{"formula": "O₄ScY", "sg": "Cm", "xc": "rSCAN", "remark": "doubtful: it includes the strain energy of another functional's geometry", "formation energy [eV/atom]": -3.22}
{"formula": "Lu3NiGa2Al3", "sg": "P-62m", "xc": "OFR2", "remark": "doubtful: it includes the strain energy of another functional's geometry", "formation energy [eV/atom]": -0.71}
{"formula": "CrGaBr2F", "sg": "P4/mmm", "case": "spins ferromagnetic", "xc": "HSE", "remark": "doubtful: it includes the strain energy of another functional's geometry", "formation energy [eV/atom]": -1.37}
{"formula": "Co₃Fe₃Ni₂Pt₂", "sg": "P4mm", "xc": "TM", "remark": "doubtful: it includes the strain energy of another functional's geometry", "formation energy [eV/atom]": -0.08}
{"formula": "AgAlNi₂Te₄", "sg": "I4̄2m", "xc": "r2SCAN+rVV10", "formation energy [eV/atom]": -0.15}
{"formula": "Al₅N₃P₂", "sg": "I4/mmm", "xc": "SOGGA", "formation energy [eV/atom]": -0.45}
{"formula": "Ca₃O₆Te", "sg": "R3̄", "xc": "DFT-LDA", "formation energy [eV/atom]": -2.80}
{"formula": "ordered Mo₀.₂₅W₀.₇₅Se₁.₇₅Te₀.₂₅", "sg": "P3m1", "xc": "optB88-vdW", "formation energy [eV/atom]": -0.51}
{"formula": "WMnAs", "sg": "P4/nmm", "xc": "vdW-DF2", "remark": "not the ground state; doubtful: it includes the strain energy of another functional's geometry", "formation energy [eV/atom]": 0.38}
{"formula": "Cl₃RbSr", "sg": "R3̄", "xc": "r²SCAN", "formation energy [eV/atom]": -2.57}
{"formula": "Cu₂GeTe₃", "sg": "Cc", "xc": "MACE-MPA-0 (machine-learned potential)", "formation energy [eV/atom]": -0.12, "experimental value": "Cu2GeTe3 (phase not stated): formation enthalpy -92 kJ/mol (298 K, EMF)"}
{"formula": "Al₂As₃Ga₄P₃", "sg": "P3m1", "xc": "PET-OMAD-S (machine-learned potential)", "formation energy [eV/atom]": -0.40}